First-principles data

## InGaZnO$_4$ (amorphous), Ga atom (bonded to 4 O; 3.19 Å from the defect) at an O vacancy holding one H (charge +1; as H on metal; the missing O was bonded to 1 In, 1 Ga and 1 Zn; nearest metals Ga at 2.0 Å, In at 2.3 Å, Zn at 2.5 Å, Ga at 2.8 Å and Ga at 3.2 Å)
LAK on r2SCAN geometries results
remark: such values missed their lab check; a learned potential made the glass
NQCC C_Q for Ga-71: -19.6 MHz